compound, space group, case, theory, result
tetragonal NiCo5, P4/mmm, with the lattice vectors of Rh5Ni, GGA-PBEsol, mean distance to the nearest neighbour 2.610 Å; mean distance from the Co site to its 12 nearest neighbours 2.636 Å
orthorhombic PtRh3Ir2Ti2, Fmmm, -, PET-MAD-S 1.6 (machine-learned potential), transverse speed of sound in a polycrystal 3.186 km/s; elastic Debye temperature 434.2 K